{"compound": "tetragonal VRh6Ir", "space_group": "#123", "method": "r2SCAN meta-GGA", "Drude plasma frequency [eV]": 5.92, "rms band velocity at the Fermi level [×10⁵ m/s]": 4.32, "ρλ [×10⁻¹⁶ Ω m²]": 6.62, "lowest plasma frequency ω_p [eV]": 5.83, "ω_p,max [eV]": 5.97, "product of resistivity and electron mean free path along the most favourable axis [×10⁻¹⁶ Ω m²]": 6.35}
{"compound": "orthorhombic La2Pd3", "space_group": "#64", "method": "r2SCAN meta-GGA", "Drude plasma frequency [eV]": 2.64, "rms band velocity at the Fermi level [×10⁵ m/s]": 3.17, "ρλ [×10⁻¹⁶ Ω m²]": 23.5, "lowest plasma frequency ω_p [eV]": 2.24, "ω_p,max [eV]": 2.94, "product of resistivity and electron mean free path along the most favourable axis [×10⁻¹⁶ Ω m²]": 19.2}
{"compound": "SrAg10Zn2", "space_group": "Fmmm", "method": "r2SCAN meta-GGA", "Drude plasma frequency [eV]": 5.57, "rms band velocity at the Fermi level [×10⁵ m/s]": 8.68, "ρλ [×10⁻¹⁶ Ω m²]": 14.5, "lowest plasma frequency ω_p [eV]": 5.26, "ω_p,max [eV]": 5.97, "product of resistivity and electron mean free path along the most favourable axis [×10⁻¹⁶ Ω m²]": 12.9}
{"compound": "monoclinic Tl2Cr3S6", "space_group": "#12", "method": "r2SCAN meta-GGA", "Drude plasma frequency [eV]": 1.59, "rms band velocity at the Fermi level [×10⁵ m/s]": 3.97, "ρλ [×10⁻¹⁶ Ω m²]": 80.9, "lowest plasma frequency ω_p [eV]": 1.44, "ω_p,max [eV]": 1.84, "product of resistivity and electron mean free path along the most favourable axis [×10⁻¹⁶ Ω m²]": 65.0}
{"compound": "Ca2Pd2Zn", "space_group": "C2/c", "method": "r2SCAN meta-GGA", "Drude plasma frequency [eV]": 4.07, "rms band velocity at the Fermi level [×10⁵ m/s]": 5.70, "ρλ [×10⁻¹⁶ Ω m²]": 17.9, "lowest plasma frequency ω_p [eV]": 3.46, "ω_p,max [eV]": 4.85, "product of resistivity and electron mean free path along the most favourable axis [×10⁻¹⁶ Ω m²]": 13.7}
{"compound": "La3Ir8Sn", "space_group": "R3m", "method": "r2SCAN meta-GGA", "Drude plasma frequency [eV]": 2.37, "rms band velocity at the Fermi level [×10⁵ m/s]": 2.01, "ρλ [×10⁻¹⁶ Ω m²]": 19.1, "lowest plasma frequency ω_p [eV]": 2.31, "ω_p,max [eV]": 2.40, "product of resistivity and electron mean free path along the most favourable axis [×10⁻¹⁶ Ω m²]": 18.6}
{"compound": "monoclinic Y6Au2Se3S", "space_group": "#12", "method": "r2SCAN meta-GGA", "Drude plasma frequency [eV]": 2.72, "rms band velocity at the Fermi level [×10⁵ m/s]": 3.91, "ρλ [×10⁻¹⁶ Ω m²]": 28.0, "lowest plasma frequency ω_p [eV]": 2.16, "ω_p,max [eV]": 3.16, "product of resistivity and electron mean free path along the most favourable axis [×10⁻¹⁶ Ω m²]": 22.3}
{"compound": "rhombohedral CaZrAs2", "space_group": "#166", "method": "r2SCAN meta-GGA", "Drude plasma frequency [eV]": 2.09, "rms band velocity at the Fermi level [×10⁵ m/s]": 5.72, "ρλ [×10⁻¹⁶ Ω m²]": 65.5, "lowest plasma frequency ω_p [eV]": 1.80, "ω_p,max [eV]": 2.22, "product of resistivity and electron mean free path along the most favourable axis [×10⁻¹⁶ Ω m²]": 58.6}
{"compound": "cubic InRh5S8", "space_group": "#216", "method": "r2SCAN meta-GGA", "Drude plasma frequency [eV]": 0.40, "rms band velocity at the Fermi level [×10⁵ m/s]": 1.21, "ρλ [×10⁻¹⁶ Ω m²]": 443, "current spin polarisation P [%]": -100}
{"compound": "C45H27EuO6", "space_group": "P1", "method": "r²SCAN+rVV10", "Drude plasma frequency [eV]": 0.25, "rms band velocity at the Fermi level [×10⁵ m/s]": 0.40, "ρλ [×10⁻¹⁶ Ω m²]": 444, "lowest plasma frequency ω_p [eV]": 0.02, "ω_p,max [eV]": 0.43, "product of resistivity and electron mean free path along the most favourable axis [×10⁻¹⁶ Ω m²]": 150}
{"compound": "cubic CaSn3", "space_group": "#221", "method": "r2SCAN meta-GGA", "Drude plasma frequency [eV]": 5.04, "rms band velocity at the Fermi level [×10⁵ m/s]": 9.67, "ρλ [×10⁻¹⁶ Ω m²]": 20.3}
{"compound": "monoclinic ZrNbSe4", "space_group": "#10", "method": "r²SCAN+rVV10", "Drude plasma frequency [eV]": 3.20, "rms band velocity at the Fermi level [×10⁵ m/s]": 4.80, "ρλ [×10⁻¹⁶ Ω m²]": 23.5, "lowest plasma frequency ω_p [eV]": 1.17, "ω_p,max [eV]": 4.06, "product of resistivity and electron mean free path along the most favourable axis [×10⁻¹⁶ Ω m²]": 15.1}
{"compound": "monoclinic CuV2Se4", "space_group": "#6", "method": "r2SCAN meta-GGA", "Drude plasma frequency [eV]": 1.34, "rms band velocity at the Fermi level [×10⁵ m/s]": 1.74, "ρλ [×10⁻¹⁶ Ω m²]": 53.3, "lowest plasma frequency ω_p [eV]": 0.90, "ω_p,max [eV]": 1.58, "product of resistivity and electron mean free path along the most favourable axis [×10⁻¹⁶ Ω m²]": 36.0}
{"compound": "tetragonal MgPt2", "space_group": "#141", "method": "r2SCAN meta-GGA", "Drude plasma frequency [eV]": 4.41, "rms band velocity at the Fermi level [×10⁵ m/s]": 5.62, "ρλ [×10⁻¹⁶ Ω m²]": 15.4, "lowest plasma frequency ω_p [eV]": 3.62, "ω_p,max [eV]": 4.75, "product of resistivity and electron mean free path along the most favourable axis [×10⁻¹⁶ Ω m²]": 13.3}
{"compound": "orthorhombic La3NiN", "space_group": "#62", "method": "r2SCAN meta-GGA", "Drude plasma frequency [eV]": 2.11, "rms band velocity at the Fermi level [×10⁵ m/s]": 2.37, "ρλ [×10⁻¹⁶ Ω m²]": 27.8, "lowest plasma frequency ω_p [eV]": 1.74, "ω_p,max [eV]": 2.30, "product of resistivity and electron mean free path along the most favourable axis [×10⁻¹⁶ Ω m²]": 23.4}
{"compound": "LaMnOSe2", "space_group": "C2/m", "method": "r2SCAN meta-GGA", "Drude plasma frequency [eV]": 2.00, "rms band velocity at the Fermi level [×10⁵ m/s]": 3.36, "ρλ [×10⁻¹⁶ Ω m²]": 48.6, "lowest plasma frequency ω_p [eV]": 1.80, "ω_p,max [eV]": 2.14, "product of resistivity and electron mean free path along the most favourable axis [×10⁻¹⁶ Ω m²]": 45.5}
{"compound": "tetragonal Hf4AgAu", "space_group": "#123", "method": "r2SCAN meta-GGA", "Drude plasma frequency [eV]": 3.67, "rms band velocity at the Fermi level [×10⁵ m/s]": 5.75, "ρλ [×10⁻¹⁶ Ω m²]": 22.0, "lowest plasma frequency ω_p [eV]": 3.17, "ω_p,max [eV]": 3.89, "product of resistivity and electron mean free path along the most favourable axis [×10⁻¹⁶ Ω m²]": 19.1}
{"compound": "Sr2Ag4Zn3Ga", "space_group": "P-4m2", "method": "r2SCAN meta-GGA", "Drude plasma frequency [eV]": 4.89, "rms band velocity at the Fermi level [×10⁵ m/s]": 6.98, "ρλ [×10⁻¹⁶ Ω m²]": 15.2, "lowest plasma frequency ω_p [eV]": 3.96, "ω_p,max [eV]": 5.30, "product of resistivity and electron mean free path along the most favourable axis [×10⁻¹⁶ Ω m²]": 12.7}
{"compound": "monoclinic La4PdSe3", "space_group": "#13", "method": "r²SCAN+rVV10", "Drude plasma frequency [eV]": 1.76, "rms band velocity at the Fermi level [×10⁵ m/s]": 2.62, "ρλ [×10⁻¹⁶ Ω m²]": 45.0, "lowest plasma frequency ω_p [eV]": 1.60, "ω_p,max [eV]": 1.95, "product of resistivity and electron mean free path along the most favourable axis [×10⁻¹⁶ Ω m²]": 38.8}
{"compound": "ScMg4Zr", "space_group": "Pmmm", "method": "r2SCAN meta-GGA", "Drude plasma frequency [eV]": 3.51, "rms band velocity at the Fermi level [×10⁵ m/s]": 3.54, "ρλ [×10⁻¹⁶ Ω m²]": 15.4, "lowest plasma frequency ω_p [eV]": 2.64, "ω_p,max [eV]": 4.53, "product of resistivity and electron mean free path along the most favourable axis [×10⁻¹⁶ Ω m²]": 9.48}
{"compound": "tetragonal ThRhSi3", "space_group": "#107", "method": "r2SCAN meta-GGA", "Drude plasma frequency [eV]": 4.00, "rms band velocity at the Fermi level [×10⁵ m/s]": 5.90, "ρλ [×10⁻¹⁶ Ω m²]": 19.5, "lowest plasma frequency ω_p [eV]": 2.77, "ω_p,max [eV]": 4.49, "product of resistivity and electron mean free path along the most favourable axis [×10⁻¹⁶ Ω m²]": 16.3}
{"compound": "MgTiIn2", "space_group": "P4/mmm", "method": "r2SCAN meta-GGA", "Drude plasma frequency [eV]": 2.92, "rms band velocity at the Fermi level [×10⁵ m/s]": 5.48, "ρλ [×10⁻¹⁶ Ω m²]": 34.1, "lowest plasma frequency ω_p [eV]": 2.46, "ω_p,max [eV]": 3.67, "product of resistivity and electron mean free path along the most favourable axis [×10⁻¹⁶ Ω m²]": 20.2}
{"compound": "orthorhombic Sr2PtAgSn2", "space_group": "#26", "method": "r2SCAN meta-GGA", "Drude plasma frequency [eV]": 3.22, "rms band velocity at the Fermi level [×10⁵ m/s]": 4.61, "ρλ [×10⁻¹⁶ Ω m²]": 24.0, "lowest plasma frequency ω_p [eV]": 2.56, "ω_p,max [eV]": 3.95, "product of resistivity and electron mean free path along the most favourable axis [×10⁻¹⁶ Ω m²]": 15.8}
{"compound": "orthorhombic Y2GaSnGe", "space_group": "#59", "method": "r2SCAN meta-GGA", "Drude plasma frequency [eV]": 4.06, "rms band velocity at the Fermi level [×10⁵ m/s]": 5.80, "ρλ [×10⁻¹⁶ Ω m²]": 18.6, "lowest plasma frequency ω_p [eV]": 2.35, "ω_p,max [eV]": 5.07, "product of resistivity and electron mean free path along the most favourable axis [×10⁻¹⁶ Ω m²]": 12.9}